DFT results

ZrSc<sub>3</sub>N<sub>4</sub> in Pm-3m, no. 221 | r2SCAN (remark: without LO-TO splitting) | ω<sub>max</sub>(Γ): 542 cm⁻¹
PdAu4Cu3Sn4 in C2/m, at 6 GPa | r2SCAN | unit-cell edge length a: 5.686 angstrom | b lattice parameter: 12.91 angstrom | unit-cell edge length c: 5.699 angstrom | mass density: 12.40 g cm⁻³ | mean nearest-neighbour distance: 2.667 angstrom | minimum distance from Au to its nearest neighbors: 2.630 angstrom
Na<sub>3</sub>SbO<sub>3</sub> in I-43m, no. 217, pressure: 3 GPa | PBEsol | average volume per atom: 14.3 A^3/atom
NbTi3O8 in C2/m | MACE-MPA-0 (machine-learned potential) | average volume per atom: 11.2 A^3/atom
LiNbO3 in Pnma | PBE | E<sub>form</sub>: -2.53 eV atom⁻¹; vs measured: LiNbO3 (hexagonal, R3c): formation enthalpy = -1365.2 kJ/mol (298 K)
MgAlSe<sub>2</sub>I in P2/m, no. 10 | PBE+D3(BJ) | bulk modulus B: 36 GPa
WTiS<sub>4</sub> in Imma, no. 74, pressure: 5 GPa | r2SCAN | unit-cell edge length a: 6.525 angstrom | b lattice parameter: 6.832 angstrom | unit-cell edge length c: 9.412 angstrom | mass density: 5.698 g cm⁻³ | mean nearest-neighbour distance: 2.397 angstrom | minimum distance from S to its nearest neighbors: 2.394 angstrom
w-BN in P6<sub>3</sub>mc, no. 186 | GFN1-xTB (tight binding) | polycrystalline P-wave velocity: 15.79 km s⁻¹ | transverse wave speed c<sub>T</sub> in a polycrystalline solid: 10.18 km s⁻¹ | elastic-constant Debye temperature T<sub>D</sub>: 1840 K; vs measured: longitudinal speed of sound = 16000 m/s (wurtzite, orientational average, inelastic X-ray scattering), transverse speed of sound = 11450 m/s (wurtzite, orientational average, inelastic X-ray scattering), Debye temperature = 1460 K (w-BN (wurtzite))